First-principles data

Al4 Li2 Ni1 (space group Cmcm) was studied in r²SCAN, where its energy of formation equals -0.25 eV/atom.
Within r²SCAN+rVV10, SnGeS2 (space group Cmcm) is found to have an energy of formation of -0.27 eV/atom.
Within r²SCAN, Ti1 W7 (space group P4/mmm) is found to have an energy of formation of -0.07 eV/atom.
SrO2 (strontium peroxide) (space group P3_121) was studied in r²SCAN+rVV10, where its energy of formation equals -2.14 eV/atom. Measurements on SrO2 (I4/mmm) find a formation enthalpy of -633.4 kJ/mol (298 K).